First-principles data

Compound  Symmetry  System  Theory  Remark  Result
AuPd2Zr  #139  external pressure of 20 GPa  HSE06  -  atomic volume 15.2 Å^3/atom
Al4In3Ga  P4/mmm  -  PET-OMat-S (machine-learned potential)  doubtful: it relaxed to a cell whose proportions differ from the given one's by over 8%  ΔH_f 0.15 eV/atom
Y2ZrO3  I4/mmm  on the lattice of Y2ZrN3  WC  doubtful  mean density of states in a window of roughly ±0.2 eV centred on E_F 0.352 states/eV per atom
Fe2MnSi  #225  (110) plane strained biaxially by +0.8%  PBEsol  -  mean density of states in a window of roughly ±0.2 eV centred on E_F 0.996 states/eV per atom; average band velocity magnitude at E_F 1.333 10⁵ m/s; electron spin polarization in an energy window around E_F 98.01 %; maximum atom-resolved spin moment 2.429 μB; strain energy 2.005 meV per atom; half-trace of the in-plane stress tensor (compression negative) 3.785 GPa
In2Ti4CO  #164  -  PBEsol+DMFT  -  largest paramagnetic-state d-shell local moment at long times 0.238 μB; maximum short-time (τ = 0) d-shell moment 1.633 μB; m*/m_band 1.269
ordered Ba0.125Sr0.875Si2  #6  -  r2SCAN  doubtful: it includes the strain energy of another functional's geometry  ΔH_f -0.38 eV/atom
Al4InN2As3  #119  -  rVV10  -  atomic volume 18.5 Å^3/atom
hexagonal GeSb4Te7  -  uniaxial strain ε = +0.8% along [1-100]  LDA  -  atomic volume 30.0 Å^3/atom
Pb2SnSeTe2  C2  -  r2SCAN  -  calculated band gap 0.44 eV
InSrF5  #2  -  HLE17  -  CBM effective mass 0.80 m0
SnSi7  Amm2  -  B3PW91  -  calculated minimum direct band gap 1.423 eV
MgLaNi2P2  P-3m1  -  HSE06  -  atomic volume 15.8 Å^3/atom
AuIr3  #65  -  LDA  -  mean density of states in a window of roughly ±0.2 eV centred on E_F 1.410 states/eV per atom; average band velocity magnitude at E_F 3.536 10⁵ m/s
ordered Rb0.25K0.5Na0.25Br  #10  (001) plane strained biaxially by -1.5%  r2SCAN+D3(BJ)-ATM  -  minimum optical phonon frequency ω_min at the Γ point (imaginary modes negative) 38.18 cm-1; mean high-frequency relative permittivity 2.539; n_avg (long-wavelength limit, mean over directions) 1.593
ordered Hf0.5Zr0.5S2  #164  2/2 superlattice  r2SCAN+D3(BJ)  -  Tr(κ_L)/3 at 300 K 9.811 W/(m·K); basal-plane (⊥ c) lattice thermal conductivity at T = 300 K 14.13 W/(m·K); κ_L along the c axis at 300 K 1.179 W/(m·K); average lattice thermal conductivity of the isotopically pure crystal at 300 K 9.964 W/(m·K)
Li3NbSe3Te  R3m  -  r2SCAN  -  atomic volume 32.0 Å^3/atom